Computed values

| crystal | case | functional | remark | distance from Ta to its nearest bonded N neighbour [angstrom] | maximum bond distance r_max(Ta–N) [angstrom] | substrate–adsorbate bond distance d(Ta–Cl) [angstrom] | substrate–adsorbate bond distance d(Ta–Zr) [angstrom] |
|---|---|---|---|---|---|---|---|
| bare, distorted (100) surface of cubic TaN | surface Ta atom (bonded to 5 N, and to Cl and Zr of the adsorbate; 0.5 Å below the adsorbate-free surface's top heavy atom; one of 2 alike) beside intact adsorbed ZrCl4, adsorption density 0.65 nm⁻² | r2SCAN+rVV10 | the thin slab distorts; the surface is metastable, as it has a lower form | 2.22 | 2.32 | 2.51 | 2.90 |